Within r2SCAN, quasi-harmonic to first order, MnCu3 (space group Pm-3m) is found to have a r2SCAN-calculated average linear thermal expansivity at T = 300 K of 15.8 ppm/K, a mean linear CTE (300–1000 K, r2SCAN) of 16.4 ppm/K, an average Grüneisen parameter at 300 K (r2SCAN) of 1.97 and a r2SCAN thermal pressure coefficient at 300 K of 6.29 MPa/K.

Li17Mg5Pd7Ge7Te4 (space group R3m) was studied in r2SCAN+rVV10, from the optical spectrum, where its plasma frequency of the Drude term equals 3.35 eV.

Ru$_2$InGa$_4$Al(111) surface (space group Pnnm, #58) was studied in r²SCAN (remark: may be polar), where its γ$_{surf}$ equals 1.3 J/m^2.

Be2Si5N8 (space group P21/m) was studied in HSE, where its theoretical bandgap equals 5.8 eV.